ordered Hf0.5Ti0.5N (P-3m1, no. 164), (10-10)-oriented surface, 10.5 Å thick film / RPBE / electron work function: 3.5 eV
SnSi2 (Imma), (110) surface, 5.8 Å film, hydrogen-capped / PBE / ionization potential: 5.2 eV